* ordered CrI0.5Br2.5, two-dimensional structure: DFT (PBE) net magnetization 0.8 μB/atom
* Ti2YKO6 (#38): LAK average electron effective mass 1.06 m₀
* Ru2Hf2AsP (#174), biaxial ε∥ = +2%, (0001) plane: DFT (PBE) calculated electronic band gap 0.0 eV
* ordered In0.5Ga0.5N (#186): DFT (PBEsol) (remark: doubtful: the gap is so narrow that the bands may be inverted) average electron effective mass 0.07 m₀
* GeSnO3 (Pm-3m): r2SCAN meta-GGA calculated lowest direct bandgap 2.731 eV
* GaIn3P2As2 (#115): PBE+D3 E_form -0.3 eV/atom
* SnGeSi2O8 (#65): rigid-ion Morse (force field) atomic volume 9 A^3/atom
* Zn3SSeTe (P3m1): PET-MAD-S 1.6 (machine-learned potential) (remark: without LO-TO splitting) top zone-centre optical mode 308 cm-1